formula	space group	method	result
CaZrAsN	P4/nmm	hybrid DFT (HSE06)	calculated electronic band gap 0.4 eV
AgF6Mg2Tl	Fm-3m	DFT (r2SCAN)	total magnetic moment per atom 0.0 μB per atom
BiPdSr	Pnma	DFT (PBE)	volume 27 Å^3/atom
AuCl2Li	P4_2/mcm	DFT (r2SCAN)	total magnetic moment per atom 0.0 μB per atom
Lu2TeO6	P-31c	hybrid DFT (HSE06)	total magnetic moment per atom 0.0 μB per atom
Na2BaSe2	P-3m1	r2SCAN+rVV10	volume 30 Å^3/atom
Co2LiSe2	P-3m1	DFT (r2SCAN)	maximum local magnetic moment 1.92 μB; saturation magnetisation μ_0M_s 0.00 T; absolute value of the spin polarization at E_F 0.0 %; energy gain of the FM state over the most stable alternative spin configuration -7 meV per magnetic atom
NiSc2	I4/mcm	DFT (PBE)	total magnetic moment per atom 0.0 μB per atom